Computed values

When interstitial N at the coincidence interface of tetragonal MoSi2(110) with β-Si3N4(0001) (one solute atom per 0.53 nm², matched at 3:1 surface cells, rotated by 29.9°, Si3N4 strained by 3.1% and 2.8%) is calculated with r2SCAN meta-GGA (remark: not checked against measurements; an idealized interface, with no sites tried inside the Si3N4), the segregation energy for the energetically preferred site, interstitial solute in bulk MoSi2 as reference (negative = stable segregation) is -3.78 eV.

When a C atom (bonded to 3 H and N; one of 8 alike) of intact adsorbed Ti(NMe2)4 on Ir(111), with a quarter layer of O in fcc hollows (2×2) (coverage 0.98 per nm²) is calculated with PBEsol ΔSCF on r²SCAN+rVV10 geometries (remark: its lab check passed, but had no case like this; partly dissociated, with a bond stretched by over 18%), the Fermi-referenced C 1s XPS binding energy calibrated to a single measured peak is 284.54 eV.